Computed values

When diffusion of the pair of substitutional Si and a vacancy on Al sites along the (211) twin boundary in θ-CuAl2 is calculated with GGA-PBEsol (remark: not checked against measurements), the ΔE_seg (reference: same defect in bulk CuAl2, negative = segregation favored) is -0.59 eV.